Simulation summary

compound; symmetry; case; theory; remark; work function [eV]
TaMn; -; (110) film, about 13 Å thick, with Fe for the outermost Mn; HSE12; -; 4.92
(100) TlSbO4 surface; Cmmm; 3.4 Å film; r2SCAN; -; 6.37
(101) Nb4VGa3 surface; I4/mcm; 11.1 Å film; HISS; -; 3.97
(10-10) Sc3RuAl3Sn2 surface; P-62m; 6.0 Å film; r2SCAN+rVV10; -; 4.02
(110) MgIn2Ga surface; I-4m2; 8.8 Å film; r2SCAN+D4; -; 4.11
TiTaW; P3m1; (11-20) surface, 9.0 Å film; r2SCAN+D3(BJ); -; 4.76
(100) Au2In surface; Cmc2_1; 4.4 Å film; vdW-DF-cx; doubtful: the cells may differ in a second way, such as a distortion that only some of them made, so their differences needn't come from the stated change; 4.31
SrRhGe3; I4mm; (100) surface, 8.8 Å film; PBEsol; -; 3.84